[PBEsol ΔSCF on r2SCAN+rVV10 geometries] hydroxylated (0001) surface of wurtzite ZnO with 5.6 bridging OH groups per nm², C atom (in C3H9O3Sn; bonded to 3 H and O; one of 3 alike) of the adsorbed product of the step O-H* + Sn(OMe)4 → O-Sn(OMe)3* + MeOH, coverage = 0.92/nm2 (remark: its lab check passed, but had no case like this; the slab has an unscreened polarization field; the slab's own field lowers the top's lines by roughly 0.2 eV against the substrate's; the product may have lower forms): C 1s core-level binding energy (CLBE, from the surface's pre-adsorption vacuum level, aligned to one measured peak) = 289.38 eV
[PBE0-D3(BJ)/SMD//B3LYP-D4] the aqueous cleavage of the Si-O bond of SiH(SiH3)2-OH (a cluster model of silicon) by OH⁻, 3 further explicit waters, etchant at 1 mol/L, associative path (remark: this method missed its lab check; the change with temperature is unreliable): decadic logarithm of the Eyring–Polanyi rate per bond in s⁻¹ at 80 °C with etchant at 1 mol dm⁻³ = 4.4